BaMnZnF6 in P312, neutral Xe interstitial, 27-atom cell by CAM-B3LYP → calculated largest energy gap near the Fermi level 8.030 eV, calculated electronic gap between occupied and empty levels 8.030 eV, total spin magnetic moment of the cell 15 μB, largest local magnetic moment (spin contribution) 4.615 μB
BaMgCu(100) surface in P4/nmm, No. 129, slab thickness = 10.8 Å by DFT-r2SCAN → mean density of states in a window of roughly ±0.2 eV centred on EF 0.777 states/eV per atom
SrGaAlSe4(101) surface in P4/nbm, No. 125, slab thickness = 4.8 Å by HSE12 → VBM depth below vacuum 6.4 eV
MgZn3Se2Te2 in Pmm2 by DFT-HSE06 → calculated E_gap 2.1 eV
Rh5Ge2Si(100) surface in Pbam, No. 55, slab thickness = 13.4 Å by r2SCAN+D3(BJ) → mean density of states in a window of roughly ±0.2 eV centred on EF 0.616 states/eV per atom
Ti4WIn3 in P4/mmm, No. 123, W_In^{0} (13-fold site), supercell of 32 atoms by DFT-PBEsol → mean density of states in a window of roughly ±0.4 eV centred on EF 0.771 states/eV per atom
LaRhAl11 in P-1, No. 2, Va_Al^{0} (next to 8 Al and 2 Rh), vs. pure elements, 26 atoms/cell by DFT-PBEsol → formation energy E_f 0.5 eV
Co6PtNi2Al3 in C2/m, No. 12, Va_Co^{0} (next to 4 Al, 4 Co, 3 Ni and 1 Pt), supercell of 24 atoms by DFT-HSE06 (remark: doubtful: the cells may be in different spin or electronic states, so their differences needn't come from the stated change) → mean density of states in a window of roughly ±0.4 eV centred on EF 0.294 states/eV per atom, electron spin polarization in an energy window around EF -11.93 %, total spin magnetic moment of the cell 20.76 μB, largest local magnetic moment (spin contribution) 1.767 μB
Hf3Si(111) surface in Pm-3m, No. 221, slab thickness = 9.7 Å by DFT-PBEsol → electron work function 4.3 eV
Y2MnIr4Si3 in P-4m2, No. 115 by PBEsol+DMFT (remark: not the ground state) → largest persistent d-electron local moment in the paramagnet 3.152 μB, max. instantaneous d moment 3.409 μB
InCuHfS3 in P2_1/m, No. 11 by DFT-PBEsol → mean atomic volume 21 A^3/atom
strontium hafnate in Cmcm, No. 63, Ru_Sr (4-fold site), on 1 of 8 sublattice sites by DSH (remark: doubtful) → calculated largest energy gap near the Fermi level 3.663 eV [experiment: undoped SrHfO3 (cubic perovskite, Pm-3m): band gap = 6.1 eV]
InGaAs2(11-20) surface in R-3m, No. 166, slab thickness = 7.7 Å by r2SCAN+SOC (remark: doubtful: it includes the strain energy of another functional's geometry) → surface energy σ 0.4 J/m^2
Zn3SSe2(010) surface in Cc, No. 9, slab thickness = 11.8 Å by PET-OMat-S (machine-learned potential) → surface energy σ 0.4 J/m^2
Sc5SiS5 in C2/m, No. 12, S_Si^{0}, vs. pure elements, 44 atoms/cell by PET-OMAD-S (machine-learned potential) → formation energy E_f -2.9 eV
V9Mo2 in C2/m, (110) surface, 4.0 Å film by DFT-r2SCAN → calculated E_gap 0.0 eV
In3Ga4P4As3 in R3m by DFT-HSE06 → calculated largest energy gap near the Fermi level 0.916 eV, calculated electronic gap between occupied and empty levels 0.916 eV
Fe2Co in P-3m1, (10-10) surface, 3.4 Å film by DFT-HSE06 → magnetic moment per atom 2.7 μB/atom
NiPbF6 in R-3, No. 148 by HISS → magnetic moment per atom 0.2 μB/atom
ZrRhPdAu in Pmmm, neutral Au-on-Pd antisite, 32-atom cell by DFT-PBEsol (remark: doubtful: the average over energy may be far from the value at the Fermi level itself, and can even change the other way) → mean density of states in a window of roughly ±0.4 eV centred on EF 0.601 states/eV per atom
zinc aluminate spinel in Fd-3m, No. 227, Ag_Al, on 1 of 8 sublattice sites by DFT-PBEsol (remark: doubtful: the moment doesn't fit the electron count, so bands are partly filled on this k-mesh) → total spin magnetic moment of the cell 1.541 μB, largest local magnetic moment (spin contribution) 0.565 μB
FeSi2 in Fm-3m, (110) surface, 3.8 Å film by WC (remark: doubtful: it includes the strain energy of another functional's geometry) → surface energy σ 1.7 J/m^2
ScGaAl in Pnma, (001) surface, 7.9 Å film by DFT-HSE06 → calculated E_gap 0.0 eV
Ca3AuIn3Ge2 in P-62m, (10-10) surface, 19.0 Å film by DFT-PBEsol → electron work function 3.2 eV